Computed values

compound, symmetry, case, functional, remark, result, measured
14H-SiC, P3m1, at 2.5 GPa, PBE0@PBE, -, computed band-gap energy 3.4 eV, "SiC (4H, P63mc) at ambient pressure: band gap = 3.26 eV (indirect)"
tetragonal TiS2, No. 122, pressure: 1.5 GPa, DFT-PBEsol, doubtful, directionally averaged hole effective mass (harmonic mean) 1.834 m_0, -
monoclinic Cu4InGa3O8, No. 12, under biaxial strain of +1.6% in the (001) plane, DFT (LDA), -, d_max from Cu to its first coordination shell 1.832 Å; lattice strain Δd/d0 of the (001) planes -1.736 %, -
rhombohedral Co3NiSi4, No. 146, -1.2% axial strain in the [0001] direction, DFT (LDA), -, volume per atom 10 A^3/atom, -
TiSn2Si3O12, P2, +1% biaxial strain in the (100) plane, rigid-ion Morse (force field), -, volume per atom 17 A^3/atom, -
orthorhombic WTi2VO8, No. 47, -, SevenNet-0 (machine-learned potential), doubtful: it relaxed to a cell whose proportions differ from the given one's by over 8%, volume per atom 11 A^3/atom, -
cubic KTiHf2O6, No. 225, -, DFT-PBE, -, D_calc 6.462 g/cm³; average nearest-neighbor distance 2.225 Å; length of lattice vector a 8.218 Å; average distance from the Ti site to its 12 nearest neighbors 2.905 Å, -
RhCo, Imma, -, DFT (LDA), "doubtful: the cells may be in different spin or electronic states, so their differences needn't come from the stated change", energy relative to the R-3m ordering 3.980 meV per atom, -
hexagonal Li2MgSb, No. 194, -, PET-MAD-S 1.6 (machine-learned potential), doubtful: the cell is unstable against strain in DFT, elastic stiffness constant C11 38.35 GPa; elastic stiffness constant C12 50.61 GPa; elastic stiffness constant C13 6.01 GPa; elastic stiffness constant C33 64.94 GPa; elastic stiffness constant C44 16.32 GPa, -
tetragonal Fe6PtCo, No. 123, -, PET-OMat-S (machine-learned potential), -, minimum optical phonon frequency ω_min at the Γ point (imaginary modes negative) 119.1 cm^-1, -
orthorhombic SrLa3VO8, No. 63, -, PBE+U, -, length of lattice vector a 5.963 Å; unit cell dimension b 18.61 Å; lattice constant c 7.764 Å, -
cubic CaSi2, No. 225, -, TPSS, -, density of electronic states g(E) within roughly 0.2 eV on either side of the Fermi level 0.403 states/eV per atom; Fermi-surface average of vF 5.709 10⁵ m/s, -